Computed values

Crystal	Space group	Case	Method	Result
monoclinic iron(III) sulfate	-	-	r2SCAN+U	magnetic moment 0.00 μB/atom
Ti6CN	C2, No. 5	-	r2SCAN	shear modulus 39 GPa; Young's modulus 106 GPa
Zr3GaC	Cmcm	(011) surface	PBEsol	work function 3.61 eV
Sc3Cu4Ge4(114) surface	Immm, No. 71	-	r2SCAN	surface energy 1.49 J/m2
calcium pentafluoroaluminate	P2_1/c, No. 14	-	r2SCAN	formation energy -4.04 eV/atom
SrGaAlTe4	P4/nbm	-	r2SCAN+rVV10	magnetic moment 0.00 μB/atom
LaRhC2	P4_1, No. 76	-	r2SCAN	computed band gap 0.00 eV
Mn2Ti3O8	C2/m, No. 12	-	r2SCAN+U+rVV10	volume 11.2 Å³/atom